Computed values

CaZnGe [P63/mmc]
functional: PBEsol
ΔHf: -0.56 eV/atom

ZnCa4O5 [I4]
functional: PBEsol
remark: doubtful
direction-averaged hole mass mh (harmonic mean): 2.373 m_e

CoMn2O6, neutral oxygen-site vacancy (next to 1 Co and 2 Mn) in a sheet, supercell of 27 atoms
functional: r2SCAN+rVV10
remark: not the ground state; doubtful
ionization potential: 7.45 eV

AlW [Fd-3m], (110) surface, d_slab = 8.8 Å
functional: r2SCAN
E_surf: 2.35 J m⁻²

wurtzite-kesterite ZnAg2SiS4, chlorine on the sulfur site (site 2 of 4), on 1 of 16 sublattice sites
functional: r2SCAN
lattice parameter along the a axis: 6.530 Å
cell parameter along the b axis: 6.531 Å
unit-cell parameter c: 10.23 Å
relative variation of the volume per atom: 2.151 %

Cd2Hg2S3Se [Pm], Cl substituting for Se, 1 in 4
functional: vdW-DF2
calculated highest occupied to lowest unoccupied eigenvalue gap: 0.000 eV

NbHf4C2N3 [I4mm], (110) surface, d_slab = 9.0 Å
functional: r2SCAN
E_surf: 1.61 J m⁻²

Pd3CaGe2 [P63/mmc]
functional: MVS
density of states N(E) averaged over approximately EF ± 0.4 eV: 0.430 states/eV per atom

Hf3SiC [Cmcm], (110) surface, d_slab = 13.0 Å
functional: BEEF-vdW
density of states N(E) averaged over approximately EF ± 0.2 eV: 0.595 states/eV per atom

B2 TiRu [Pm-3m], Er substituting for Ru, 1 in 16
functional: PBEsol
lattice parameter along the a axis: 3.068 Å
mean dopant-site bond length (CN = 8): 2.749 Å
relative variation of the volume per atom: 2.161 %

stannite HgCu2SiTe4, ruthenium on the silicon site, on 1 of 5 sublattice sites
functional: LDA
remark: doubtful: it includes the strain energy of another functional's geometry
substitution energy: 1.18 eV

IrCuIn4 [P4/mmm]
functional: SOGGA
density of states N(E) averaged over approximately EF ± 0.4 eV: 0.441 states/eV per atom